Calculated properties

formula; space group; functional; remark; ΔE_f [eV atom⁻¹]; measured
orthorhombic ZrMoGe; Pnma; DFT-LDA; doubtful: it includes the strain energy of another functional's geometry; -0.63; -
tetragonal Ti8Nb; I4/mmm; GGA-PBEsol; -; 0.07; -
tetragonal Cs2AgPbBrCl5; I4; rev-vdW-DF2; doubtful: it includes the strain energy of another functional's geometry; -1.45; -
rhombohedral NaLuO2; R-3m; GGA-PBEsol; -; -2.85; -
hexagonal CaZnPH; P63mc; HSE; -; -0.78; -
chalcopyrite silver aluminum diselenide; -; optB86b-vdW; -; -0.59; -
rhombohedral PtPd2Te3Se3; R3; vdW-DF3-opt1; doubtful: it includes the strain energy of another functional's geometry; -0.32; -
HfTiZr2Co2Si4; C222; DFT-LDA; doubtful: it includes the strain energy of another functional's geometry; -0.58; -
monoclinic Ga5Al2N5AsP; Cm; PET-MAD-S 1.6 (machine-learned potential); -; -0.60; -
Sc2CoGa; Fm-3m; HSE; "not the ground state; doubtful: it includes the strain energy of another functional's geometry"; -0.63; -
orthorhombic LuBiO3; Pnma; GAM; doubtful: it includes the strain energy of another functional's geometry; -2.08; -
monoclinic NaMg2AlSe3S; Cm; GGA-PBEsol; -; -1.14; -
hexagonal Sc4InSnC2; P-6m2; SevenNet-0 (machine-learned potential); -; -0.68; -
monoclinic Zr6C4NO; C2/m; r²SCAN; -; -1.58; -
hexagonal CoCuSn3; P63mc; MS-PBEl; doubtful: it includes the strain energy of another functional's geometry; -0.07; -
orthorhombic K2HfHF5; Amm2; r²SCAN; -; -3.15; -
cubic MgInGa4O8; F-43m; HSE; doubtful: it includes the strain energy of another functional's geometry; -1.92; -
tetragonal RbMgAgTe2; I-4m2; SevenNet-0 (machine-learned potential); -; -0.79; -
trigonal CdZn3Se3Te; P3m1; r²SCAN; -; -0.70; -
monoclinic ordered Ge0.75Si0.25C; Cm; MACE-MPA-0 (machine-learned potential); -; 0.67; -
cubic tungsten mononitride; Pm-3m; rMS-RPBEl; doubtful: it includes the strain energy of another functional's geometry; -0.19; WN (phase not stated): formation enthalpy -24 kJ/mol
orthorhombic Sr3Pd6Sn3AsP2; Fmm2; optB88-vdW; doubtful: it includes the strain energy of another functional's geometry; -0.77; -
tetragonal Mg7PbS4Se2Te2; I4mm; PET-OMat-S (machine-learned potential); -; -1.03; -
wolframite InTaO4; P2/c; TM; -; -2.45; -